Compound; Symmetry; Case; Theory; Remark; Result
BaBe2N2; I4/mcm; -; r²SCAN+rVV10; -; net magnetic moment 0.00 μB per atom
gamma-MoC; P-6m2; -; r2SCAN; -; "shear modulus 254.1 GPa; Young's modulus 618 GPa"
K4BaSb2; R-3m; -; the RPA on the bulk modulus (on r²SCAN's orbitals); -; bulk modulus by the RPA 18.5 GPa
Ag2Ga2Se3S; C2; -; r2SCAN; -; volume 23.9 Å³ per atom
Tb3CuSnS7; P63; (0001) slab; r2SCAN; may be polar; surface energy 0.78 J/m²
NaCaYCdF8; I-4m2; -; r2SCAN; -; bulk modulus 87 GPa
Ti3NiO; Cmcm; -; the RPA on the bulk modulus (on r²SCAN's orbitals); -; bulk modulus by the RPA 176 GPa
Ag2ZnGeTe4; I-4; -; HSE06; -; "calculated least direct gap 0.86 eV; calculated band gap with spin-orbit coupling 0.63 eV"
Mn5Ti(PO4)6; P1; -; r²SCAN+U; -; formation energy -2.42 eV per atom
Y3AlC; Pm-3m; -; r2SCAN; -; "density 4.35 g/cm³; energy above competing phases -92 meV/atom; cohesive energy 5.25 eV/atom; states at Fermi level 0.09 per eV per atom"
Ca3Pt4Ge4; Immm; -; r2SCAN; -; "density 9.57 g/cm³; energy above competing phases 79 meV/atom; cohesive energy 4.88 eV/atom; states at Fermi level 0.42 per eV per atom"
Y2W2O7; C2/m; -; r²SCAN+U; -; formation energy -2.94 eV per atom
LiTiCoSn; F-43m; -; r2SCAN; -; "shear modulus 77.1 GPa; Young's modulus 194 GPa"
Cs2Hg3I8; Cm; (110) slab; r2SCAN; -; surface energy 0.07 J/m²
MnRu3; P63/mmc; (10-13) slab; r2SCAN; -; surface energy 2.73 J/m²
SbSiTe3; R-3; -; AMSET (on r²SCAN's bands); -; "mobility of electrons in the cell 381.2 cm²/(V s); mobility of holes in the cell 46.1 cm²/(V s)"